Calculated properties

Q: What does r2SCAN+rVV10 give for Si2Cl6 adsorbed on amorphous SiO2 surface with an OH density of 4.1 nm⁻² (in-plane cell area 1.45 nm²) (remark: one patch of a glass that a learned potential made; the slab has a lower form)?
A: The shortest distance from the molecule's Cl to the surface's H is 2.35 Å.

Q: What does ωB97M-V//ωB97X-D3(BJ) give for the electron-attachment-induced fragmentation of vapor-phase MoFCl5 into MoCl5⁻ and neutral F (remark: not checked against measurements; far from the other functionals)?
A: The thermochemical threshold energy at 0 K is -1.89 eV.

Q: What does HSE06 ΔSCF give for an O atom (bonded to 2 Si at 1.62 to 1.64 Å with an angle of 132°; 4.3 Å from the defect's centre; 5.4 Å into the amorphous SiO2 from the interface) at an O vacancy (charge +2; 4.0 Å into the amorphous SiO2 from the interface) in a stack of SiO2 layer on the 4H-SiC(11-20) surface (remark: atoms' shifts narrowly missed their lab check; one small model of the interface; not converged with the cell's size)?
A: The core-level O 1s binding-energy shift (relative to the mean line inside the amorphous SiO2 without the defect) is 1.03 eV.

Q: What does binary-encounter-Bethe (BEB) theory on Hartree-Fock orbitals with an ωB97M-V threshold give for gaseous ScF3 (name: scandium trifluoride) (remark: not checked against measurements; Hartree-Fock's electronic state may differ from DFT's)?
A: The electron-impact ionization rate coefficient (Maxwellian electrons, kT = 2 eV) is 1.1e-17 m³/s, the electron-impact ionization rate coefficient (Maxwellian electrons, kT = 3 eV) is 2.2e-16 m³/s, the electron-impact ionization rate coefficient (Maxwellian electrons, kT = 5 eV) is 2.7e-15 m³/s and the electron-impact ionization rate coefficient (Maxwellian electrons, kT = 10 eV) is 2.3e-14 m³/s.

Task: estimate the CCSD(T)//ωB97X-D3(BJ) result for the gas-phase dissociation Mg(OH)(OMe) → Mg(OMe) + OH (remark: not checked against measurements).
Answer: bond dissociation energy at 0 K 4.72 eV

Task: estimate the harmonic transition-state theory on RPBE//rev-vdW-DF2 result for CH3CH2CH2C(ads) → CH3CH2CHC(ads) + H(ads) on Si-terminated CoSi2(111).
Answer: log10 of the forward rate constant in s⁻¹ (200 °C) 6.0, log10 of the forward rate constant in s⁻¹ (300 °C) 7.3, log10 of the forward rate constant in s⁻¹ (400 °C) 8.2 and log10 of the backward rate constant in s⁻¹ (300 °C, per site at unit coverages) 5.4

Task: estimate the binary-encounter-Bethe (BEB) theory on Hartree-Fock orbitals with an ωB97M-V threshold result for gaseous AlMe3(py) (name: trimethyl(pyridine)aluminium) (remark: not checked against measurements).
Answer: electron-impact ionization rate coefficient (Maxwellian electrons, kT = 2 eV) 7.2e-16 m³/s, electron-impact ionization rate coefficient (Maxwellian electrons, kT = 3 eV) 5.4e-15 m³/s, electron-impact ionization rate coefficient (Maxwellian electrons, kT = 5 eV) 3.3e-14 m³/s and electron-impact ionization rate coefficient (Maxwellian electrons, kT = 10 eV) 1.7e-13 m³/s

Q: What does r²SCAN give for an In atom (bonded to 5 O at 2.01 to 2.30 Å) in low-density non-crystalline InGaZnO4 (mass density 5.24 g/cm³) (defect-free quenched configuration #6) (remark: such values missed their lab check, which had only other elements; a learned potential made the glass)?
A: The quadrupole coupling C_Q of ¹¹⁵In is -323 MHz and the field-gradient asymmetry η is 0.70.

Q: What does rev-vdW-DF2 give for adsorbed CH2CHOH on Ir(111)?
A: The zero-point energy change on adsorption is 0.05 eV, the net Bader charge on the adsorbate is -0.12 e, the work function change on adsorption (one adsorbate per 1.03 nm²) is -0.67 eV and the highest harmonic wavenumber of the adsorbate is 3437 cm-1.

Task: estimate the r2SCAN+rVV10 on r2SCAN geometries result for one impact of a neutral 5 eV Cl atom on p(2×2) asymmetric-dimer model of clean Si(100) (launched straight down at a 0 K slab, toward a spot 0.1 Å from the highest Si atom, on a line 0.10 Å from a top Si and 1.82 Å from another Si 1.4 Å below the top) (remark: not checked against measurements; one trajectory, not a mean).
Answer: lasting energy change (of the relaxed slab holding the Cl and whatever left it, at rest, over the untouched slab and the free projectile) -4.07 eV

Task: estimate the binary-encounter-Bethe (BEB) theory on Hartree-Fock orbitals with an ωB97M-V threshold result for gaseous InCl3(PMe3) (name: trichloro(trimethylphosphine)indium) (remark: not checked against measurements).
Answer: peak total electron-impact ionization cross section 24.0 Å² and electron energy at the peak of the ionization cross section 73 eV

Task: estimate the LAK on r2SCAN geometries result for an O atom (bonded to 3 Ga; 2.73 Å from the defect) at an O vacancy (charge 0; the missing O was bonded to 3 Ga; nearest metals Ga at 1.6 Å, Ga at 1.6 Å, Ga at 3.0 Å, Ga at 3.1 Å and Ga at 3.8 Å) in Ga2O3 in the amorphous phase (remark: such values missed their lab check; a learned potential made the glass; the sign means little, as η is near 1).
Answer: quadrupole coupling C_Q of ¹⁷O -3.59 MHz

Task: estimate the B2GP-PLYP-D3(BJ)//ωB97X-D3(BJ) result for the gas-phase dissociation Hnacnac → CH3NHC(CH2)CHC(CH3)NCH3 + H (parent molecule: N,N'-dimethyl-2,4-pentanediimine (enamine)) (remark: not checked against measurements; spin-contaminated).
Answer: bond dissociation energy at 0 K 3.75 eV

Task: estimate the ωB97M-V//ωB97X-D3(BJ) result for the gas-phase dissociative ionization e⁻ + SiCl2(OMe) → SiCl2 + OCH3⁺ (rearranged) + 2 e⁻ (remark: not checked against measurements).
Answer: thermochemical threshold energy at 0 K 10.02 eV

Task: estimate the ωB97M-V//ωB97X-D3(BJ) result for gas-phase Si2H6 oxidative addition at (acac)Ir(COD) forming (acac)Ir(SiH3)2(COD) (acac: acetylacetonate, cod: 1,5-cyclooctadiene) (remark: this method missed its lab check on transition metals' reaction enthalpies).
Answer: reaction enthalpy at 298 K -89.2 kJ/mol, Gibbs energy of reaction at 100 °C and 1 bar -23.2 kJ/mol, Gibbs energy of reaction at 200 °C and 1 bar -5.3 kJ/mol, Gibbs energy of reaction at 300 °C and 1 bar 12.4 kJ/mol and Gibbs energy of reaction at 400 °C and 1 bar 29.9 kJ/mol

Task: estimate the harmonic transition-state theory on rev-vdW-DF2 result for the reaction Ta(NH)I* → TaI* + NH* on N-terminated ε-TaN(10-11) (remark: this method missed its lab check on barriers; the saddle has no imaginary mode on a rigid slab).
Answer: log10 of the forward rate constant in s⁻¹ (200 °C) 4.1, log10 of the forward rate constant in s⁻¹ (300 °C) 5.6, log10 of the forward rate constant in s⁻¹ (400 °C) 6.6 and log10 of the backward rate constant in s⁻¹ (300 °C, per site at unit coverages) 8.0

Task: estimate the optB88-vdW//rev-vdW-DF2 result for the surface reaction Al(CH3)2ClI(a) → Al(CH3)2Cl(a) + I(a) on the Al termination of θ-CuAl2(001) in the presence of preadsorbed Cl (8.2 atoms per nm²) (slab cell with a surface area of 1.46 nm²) (remark: the same calculation in rev-vdW-DF2 missed its lab check on clean surfaces' barriers; the surface itself rearranges; the layer rearranges into a higher form than its reference, and a lower one may exist; only an estimate, as no saddle converged).
Answer: activation barrier from the adsorbed reactant 0.40 eV and reverse activation barrier from the separately adsorbed products 0.35 eV

Q: What does r2SCAN with half a core hole give for an O atom (neighbours In at 2.02 Å (which has 5 O), In at 2.03 Å (6 O), In at 2.06 Å (5 O)) in In2O3 in the amorphous phase (melt-quench model no. 2, without defects, 1 eV smearing, energy calibration from the experimental ZnO peak position) (remark: such values missed their lab check; a learned potential made the glass)?
A: The onset of the O K-edge absorption (where the cross-section reaches 0.25 Mb) is 531.33 eV, the centroid of the O K-edge absorption (over 528 to 548 eV) is 538.77 eV, the peak energy of the O K-edge absorption (1st of 3 peaks) is 533.1 eV, the peak energy of the O K-edge absorption (2nd of 3 peaks) is 540.1 eV and the peak energy of the O K-edge absorption (3rd of 3 peaks) is 545.1 eV.

Task: estimate the rev-vdW-DF2//r2SCAN+rVV10 result for the reaction SiH2Cl* → SiH* + HCl(g) (elimination from an adsorbed fragment; the group's Cl leaves with one of its own H atoms) at the two atoms of one dimer (Ge-SiH2Cl and Ge-H) on otherwise H-covered Si(001) with a (2×1) reconstruction (in-plane supercell area 2.36 nm²) (remark: not checked against measurements).
Answer: reaction energy (to the separated products) 2.57 eV, reaction energy (to the adsorbed products, before desorption) 2.35 eV and desorption energy of the gaseous product 0.22 eV

Q: What does PBE0-D3(BJ)//ωB97X-D3(BJ) give for the gas-phase dissociative ionization e⁻ + SiI(NMe2)3 → Si(NMe2)3⁺ + I + 2 e⁻ (remark: not checked against measurements)?
A: The thermochemical threshold energy at 0 K is 8.54 eV.

Task: estimate the r2SCAN with HSE06 band edges result for Si_{Zr} in PZT 50/50 (Pb2ZrTiO6) (R3m) (dopant-favourable growth limit, (Δμ_Si, Δμ_Zr) = (-7.18, -9.04) eV with respect to the elements) (remark: not checked against measurements).
Answer: formation energy with Fermi level at valence band top (charge +2) -0.16 eV, formation energy with Fermi level at valence band top (charge 0) 0.76 eV and formation energy with Fermi level in mid gap 0.76 eV

Q: What does r2SCAN-D4//PBE0-D3(BJ) give for the gas-phase reaction Sn(OEt)4 → Sn(OEt)3 + OEt (remark: not checked against measurements)?
A: The bond dissociation enthalpy at 298 K is 281.8 kJ/mol.

Task: estimate the HISS result for S_{Si} in 4H-silicon carbide (P6_3mc) (k configuration on the Si sublattice, M(q = +1) = 1 μ_B, M(q = 0) = 0 μ_B) (remark: the same atoms are lower as another defect; from an extrapolated curve; such barriers missed their lab check, and real ones can be far lower).
Answer: classical capture barrier from the configuration-coordinate curves (electron capture at charge +1) 0.26 eV

Task: estimate the r2SCAN+rVV10 result for wurtzite Al0.75Sc0.25N doped with 4.17% Y on the cation sites (stress-free, Al34Sc12Y2N48 SQS supercell, one configuration).
Answer: mean Born effective charge of N (perpendicular to c) -2.74 e and mean Born effective charge of N (along c) -2.88 e